Computed values

At the evGW@r2SCAN level, NbTaAg2O6 (R3, No. 146) shows a calculated bandgap energy of 3.94 eV.

At the N12 level, Ru2O3 (C2/m, No. 12) shows a calculated bandgap energy of 0.00 eV.